Simulation summary

Sr3Mg3SeTeS4 (C2)
functional: DFT-PBEsol
atomic volume: 23.8 Å^3/atom